Calculated properties

Crystal	Symmetry	System	Functional	Remark	Result
wurtzite AlN	P63mc	Os on Al's site, charge +3, spin 1, about C3v symmetry, nucleus: Os with 4 N at 1.86 to 1.90 Å, part of the defect and with the most spin	DD-PBE0 on HSE06 geometries	-	integrated spin magnetization in the atom's Voronoi volume 1.160 electrons
Zn/O co-substituted wurtzite AlN (4.17% of cation sites Zn, 4.17% of anion sites O)	-	0 GPa, one Al46Zn2N46O2 quasirandom supercell, spatially uniform +P to −P switching through P6_3/mmc	DFT-r2SCAN	not checked against measurements	polarization switching barrier 233.8 meV per formula unit; reaction energy of polarization switching, E_final − E_initial, without dopant rearrangement -0.7 meV per formula unit
Cl-adsorbed Si(111) (θ = 1.3 Cl/nm², clean starting surface: 2×2 with adatoms and rest atoms)	-	removal of one surface atom as SiCl(g), surface area of 1.53 nm² per cell	r2SCAN+rVV10	not checked against measurements; an upper bound	lowest-energy removal cost among the sites examined, any ligands taken off the surface 6.07 eV
reaction Ni(PF3)4(g) + 1/2 [Al(N(CH3)2)3]2(g) → NiAl(s) + 4 PF3(g) + 3 CH3NCH2(g) + 3/2 H2(g)	-	-	r2SCAN+rVV10//rev-vdW-DF2	this method missed its lab check, putting depositions too far uphill	Gibbs free energy change at 300 °C for gaseous reactants and products each at 1 bar -0.11 eV
Ga on Si's site near the interface of pseudomorphic Si0.75Ge0.25 on Si(001)	-	2.0 Å into the Si from interface 1, at a site bonded to 4 Si, Fermi level at the VBM of Si0.75Ge0.25, against α-Ga and Si	DFT-r2SCAN	one site in one model; not checked against measurements	formation energy of the -1 charge state 0.56 eV
HCO adsorbed on Ru(0001) precovered with 1,5-cyclooctadiene at 1.3 molecules per nm²	-	1.59 nm² cell, cod: 1,5-cyclooctadiene	RPBE//rev-vdW-DF2	the same calculation in rev-vdW-DF2 missed its lab check on clean surfaces; an adsorbed state may be short-lived; the clean surface's cell may differ in width	E_ads − E_ads(clean surface), positive if weaker 0.05 eV
amorphous In-Ga-Zn-O (In:Ga:Zn = 3:1:2)	-	O atom (bonded to 1 In, 1 Ga and 2 Zn; 2.90 Å from the defect) at an O vacancy holding one H (charge -1; as H on metal; the missing O was bonded to 1 In and 2 Zn; nearest metals Zn at 1.8 Å, In at 1.9 Å, Zn at 1.9 Å, In at 3.1 Å and Ga at 3.5 Å)	HSE06 on r2SCAN geometries	such values missed their lab check; a learned potential made the glass; it may ionize in a larger cell; metals trap two of the electrons, and in HSE06 such forms are almost never as stable as charge +1; the sign means little, as η is near 1	nuclear quadrupole coupling constant C_Q of ¹⁷O -2.45 MHz
SiO2 (amorphous, surface OH: 4.1 nm⁻²)	-	band of the symmetric C-H stretch of CH2 bonded to C and O (mixed with the symmetric C-H stretch of CH3 bonded to C; one mode per cell) at the reacting site after the step O-H* + SiMe3(OEt) → O-SiMe2(OEt)* + CH4, in-plane cell area of 1.5 nm²	rev-vdW-DF2	not checked against measurements; one small patch, and a learned potential made the glass; the product may have lower forms	IR intensity per cell with the field normal to the surface 0.0 km/mol
otherwise adsorbate-free Si(001)-(2×1) capped by one monolayer of Ge	-	reaction Si2H5* → SiH(SiH3)* + H* (decomposition of an adsorbed fragment; the group's H moves to a surface Ge atom that is two bonds from its site, and its Si atom bonds to a surface Ge atom that is two bonds from its site) at the two atoms of one dimer (Ge-Si2H5 and Ge-H), A = 2.36 nm² per surface cell	HSE06-D3(BJ)//r2SCAN+rVV10	not checked against measurements; a state with two lone dangling bonds may have a lower, spin-polarized form; the reference surface relaxed to a lower form	reaction energy (ΔE_rxn) 0.25 eV
an N vacancy near the interface of HfO2 on GaN(0001)	-	0.9 Å into the GaN from interface 2, the N face, (000-1), of GaN against HfO2, at a site bonded to 3 Ga + 1 Hf	HISS	one site in one model; the defect moves or rebonds away from this site; includes a wider rearrangement of the stack; the same calculation in HSE06 missed its lab check	effective U for charge state +2 -0.04 eV; effective U for charge state +1 -0.09 eV
Ti at the Σ5(001) twist GB in fcc Al	-	substituted for Al, areal solute concentration 1.25 atoms/nm²	DFT-r2SCAN	the solute changed the boundary's structure	smallest distance between an titanium atom and any aluminum atom 2.75 angstrom; change in grain boundary normal expansion with respect to the clean boundary -0.01 angstrom
silicon at the coincidence-lattice interface of iridium (111) with the nitrogen-terminated (0001) face of WC-type TaN	-	1 solute per 1.02 nm², 16:13 surface unit cell match, twist angle 13.9°, TaN strain 2.7% and 2.7%	DFT-r2SCAN	this method missed its lab check; an idealized interface, with no sites tried inside the TaN; the fracture surfaces are metastable	Rice-Wang embrittlement energy per solute atom, signed negative for embrittlers and positive for cohesion enhancers, solute ending up on the Ir fracture surface 0.12 eV; ΔW_sep per unit area, solute staying with the Ir slab on separation 0.02 J/m²
lone Sb adatom on TiN(111) with a complete NH adlayer where the next N atoms would sit	-	-	RPBE	not checked against measurements; it has partly or wholly broken a bond of the surface; an idealized termination	ΔE_ads from the free atom (negative = exothermic) -0.764 eV
reaction SiH2Cl2* → SiH2Cl* + Cl* on Si-terminated NbSi2(10-12) precovered with 7.8 CH3O per nm²	-	in-plane cell area 1.53 nm²	optB88-vdW//rev-vdW-DF2	the same calculation in rev-vdW-DF2 missed its lab check on clean surfaces' barriers; the surface itself rearranges; an adsorbed state may be short-lived; it may split as it lands; the layer rearranges into a higher form than its reference, and a lower one may exist; only an estimate, as no saddle converged; further bonds break past the saddle	forward barrier Ea,fwd, referenced to the adsorbed reactant 1.74 eV
anatase TiO2	-	diffusion of the S_O-V_O complex, path: the lowest for long-range travel, charge +2	DFT-HSE06	not checked against measurements	diffusion energy barrier 2.03 eV
tetragonal TiAl3	#139	vacancy-assisted Ru migration, starting from Ru_Al + V_Al, lowest-energy pair with Ru moved to the Ti site	DFT-r2SCAN	not checked against measurements; an upper bound; activation energies built on it missed their lab check	migration barrier within the (001) plane 1.78 eV; upper-bound activation energy for migration in three dimensions 2.37 eV; highest transition-state energy among the impurity hops, referenced to the ground-state impurity–vacancy complex 1.68 eV
bare (111)-oriented copper surface	-	Hf atom (bonded to 4 O, and to 2 Cu of the surface) of intact adsorbed Hf(OtBu)4, θ = 0.67 nm⁻²	r2SCAN on r2SCAN+rVV10 geometries	-	ground-state Bader charge of Hf 2.47 e; Bader charge of Hf with the core hole (hole charge included) 2.36 e; adsorbate's uptake of Bader electrons in response to core ionisation (overstates the charge transfer) 0.84
first saddle point along the Sc–O bond-breaking path for Sc(OH)2(H2O)-OSc(OH)2(H2O) (Sc2O3 cluster model) + F⁻ in water	-	3 further explicit waters, etchant at 1 mol/L, a path on which the metal first binds the new group; at this point: Sc-F forms	ωB97M-V/SMD//B3LYP-D4	-	Wiberg bond order (WBO) of the forming scandium–fluorine bond 0.11
2H-MoS2 (P63/mmc) substitutionally doped with nitrogen to 7.7×10²⁰ cm⁻³ (2.08% of the sulfur sites)	-	periodically doped bulk layered solid, neutral dopants, cell held at the pristine r2SCAN+rVV10 size and shape, no spin-orbit interaction	TASK on r2SCAN+rVV10 geometries	not checked against measurements	doping shift ΔEv of the lowest-energy component of the split VB edge -0.612 eV; spectral weight in the lowest-energy level arising from valence band edge splitting 17 %; dopant-induced energy shift of the second-lowest-lying state split from the valence-band edge 0.176 eV; spectral weight of the second-lowest sublevel of the split valence band edge 80 %
InGaZnO4 (amorphous, quench rate = 270 K/ps)	-	In atom (neighbours O at 2.10, 2.12, 2.15, 2.17 and 2.25 Å; H at 2.30 Å; nearest metal Zn at 3.07 Å; 2.28 Å from the defect) at an O vacancy holding one H (charge 0; as H on metal; the missing O was bonded to 2 In, 1 Ga and 1 Zn; nearest metals Ga at 1.8 Å, Zn at 2.0 Å, In at 2.3 Å, In at 3.6 Å and In at 3.7 Å)	HSE06 on r2SCAN geometries	not checked against measurements; a learned potential made the glass; this method's Ga and In couplings were 30 to 70% too small in two measured radicals; the isotropic part lacks core polarization; this form is never the stable one in HSE06	isotropic hyperfine parameter a for In-115 73.6 MHz; principal hyperfine parameter Aii of ¹¹⁵In (smallest in magnitude) 71.5 MHz; ¹¹⁵In hyperfine interaction along the principal axis of second-strongest coupling 72.0 MHz; largest-magnitude eigenvalue of the In-115 hyperfine matrix 77.4 MHz
Ti2CN	I41/amd	Cl trapped at a vacancy of Ti, Cl next to 5 Ti and 4 C and 5 N, host C displaced off the lattice sites	r2SCAN+rVV10 on rescaled r2SCAN geometries	not checked against measurements; the lowest interstitial has a host atom off its site, which may take a high barrier to reach; in the undisturbed crystal it would dissolve less, bind to vacancies much more strongly and perhaps move faster; the small cell strains the interstitial, raising its energy	vacancy trapping energy of interstitial chlorine neglecting zero-point energy (positive when trapping is favorable) 5.74 eV; Eb(Cl–vacancy) for interstitial Cl (positive = bound, incl. r²SCAN ZPE) 5.74 eV
second intermediate in the aqueous cleavage of the Si-O bond of Si(OSiH3)(OH)F-OSiH3 (a cluster model of SiO2) by F⁻ with NH4⁺	-	3 further explicit waters, etchant at 1 mol/L, its parts already together, associative path; at this point: adduct	B3LYP-D4/C-PCM	-	Si-O bond distance (bond to the leaving group) 1.940 angstrom
fluorinated bixbyite In2O3(111), with 10.1 F per nm²	-	etch step *InF3 + *O + HF(g) + HF(g) → *InF3-F + *O-H + HF(g) (HF splitting its H-F bond over InF3 and O, with a second HF as the proton's relay), at a site with one In that starts bonded to O at 2.09, O at 2.17, O at 2.29, F at 2.11, F at 2.16 and F at 2.24 Å, 1.78 nm² cell	HSE06-D3(BJ)//r2SCAN+rVV10	not checked against measurements; the surface has many forms, and lower ones may exist	total adsorption energy of the two co-adsorbed reactants (negative for exothermic adsorption) -1.25 eV
substitutional Sb at the Si site near the interface between SiO2 and the polar faces of 4H-SiC	-	1.3 Å deep in 4H-SiC from interface 2, SiO2 on the (000-1) C face, 4-fold C-coordinated site	TASK	one site in one model; includes a wider rearrangement of the stack; not converged with the cell's size; the same calculation in HSE06 missed its lab check	effective U for charge state 0 -2.63 eV
tetragonal Os2Al3	#139	free-standing 1.42 nm thick (001) film, conduction along [010] at 300 K, partitioned by atomic-sphere projection weights, slab of 10 atomic layers cleaved to leave Al 1.26 Å above the underlying Os plane on each face	DFT-r2SCAN	-	ballistic conductance projected onto layer 1 from the top (Al), normalised to the total 1.7 %; ballistic conductance projected onto layer 2 from the top (Os), normalised to the total 26.0 %; ballistic conductance projected onto layer 3 from the top (Al), normalised to the total 0.8 %; ballistic conductance projected onto layer 4 from the top (Os), normalised to the total 19.9 %; ballistic conductance projected onto layer 5 from the top (Al), normalised to the total 1.6 %
amorphous In-Ga-Zn-O (In:Ga:Zn = 1:3:6)	-	O atom (bonded to 1 In, 1 Ga and 1 Zn; 3.11 Å from the defect) at an O vacancy holding two H (charge 0; as two H on metals; the missing O was bonded to 4 Zn; nearest metals Zn at 1.8 Å, Zn at 2.1 Å, Zn at 2.4 Å, Zn at 2.8 Å and Ga at 3.4 Å)	DFT-r2SCAN	such values missed their lab check; a learned potential made the glass	nuclear quadrupole coupling constant C_Q of ¹⁷O 3.42 MHz; quadrupolar asymmetry 0.27
gaseous LaCl2(OSiMe3)	-	name: dichloro(trimethylsiloxo)lanthanum	binary-encounter-Bethe (BEB) theory on G0W0 levels//ωB97X-D3(BJ)	not checked against measurements	12 eV total electron ionisation (EI) cross-section 0.852 Å²; 15 eV total electron ionisation (EI) cross-section 4.42 Å²; 20 eV total electron ionisation (EI) cross-section 10.9 Å²; 30 eV total electron ionisation (EI) cross-section 19.4 Å²; 50 eV total electron ionisation (EI) cross-section 26.0 Å²; 70 eV total electron ionisation (EI) cross-section 27.1 Å²
bilayer of MoSiGeN4 (N-Ge-N-Mo-N-Si-N from the bottom) on WSi2N4 in AbBcBbA BaAcAaB stacking	-	stacking notation starts at the bottom, capitals mark anions, common in-plane lattice imposed on the layers	HSE06 on r2SCAN+rVV10 geometries	not checked against measurements	computed electronic band gap 1.17 eV
cubic Mo	#229	O-P pair (interstitial O and P on Mo's site), supercell: 108 sites, separation: 1.81 Å, shared host neighbors: none, Mo neighbors of O: 5	DFT-r2SCAN	-	relaxation volume difference ΔΩ_rel (pair minus sum of isolated defects) -1.7 Å^3; greatest distance moved by a host atom 0.14 angstrom; net Bader charge of oxygen -1.38 e; closest O-Mo contact 2.12 angstrom; net Bader charge of phosphorus -0.33 e; closest P-Mo contact 2.42 angstrom
diamond C(111):H surface (one H per top-layer C)	-	those unreacted C-H bonds that were held in place (15 per cell) around the step C-H* + HfCl4 → C-HfCl3* + HCl, in-plane cell area of 0.9 nm²	finite-field PBEsol	not checked against measurements; each bond is taken as a local mode	total IR intensity of their stretching modes before the reaction step (electric field normal to the surface) 191 km/mol
amorphous indium gallium oxide with an atomic In:Ga ratio of 1:5	-	In atom (bonded to 6 O; 3.42 Å from the defect) (the lower in coupling of 2 such) at interstitial H (charge -1; as H on metal; nearest metals Ga at 1.6 Å, Ga at 2.9 Å, In at 3.4 Å, In at 3.4 Å and Ga at 3.5 Å)	HSE06 on r2SCAN geometries	such values missed their lab check, which had only other elements; a learned potential made the glass; usually not the lowest form at this charge	¹¹⁵In C_Q -237 MHz
rocksalt PbS	-	Zr-for-Pb substitution, dopant-favourable growth limit, (Δμ_Zr, Δμ_Pb) = (-2.82, 0) eV with respect to the elements	r2SCAN+rVV10 with HSE06 band edges + a hydrogenic model with r2SCAN's band mass	not checked against measurements	defect formation energy of the +1 charge state for EF at the valence band edge -0.26 eV; defect formation energy of the 0 charge state for EF at the valence band edge 0.54 eV